DFT results

compound & symmetry & case & functional & E_surf [J/m²] \\
\hline
LiMg3Pd8Sn4 & Pm-3m & (110) surface & DFT (r2SCAN) & 0.98 \\
BaSrTe2 & P4/mmm & (110) facet & r²SCAN+rVV10 & 0.39 \\
cristobalite-type boron phosphate & I-4 & (100) facet & DFT (r2SCAN) & 0.81 \\
La2O7Sc3 & C2/m & (001) facet & DFT (r2SCAN) & 1.30 \\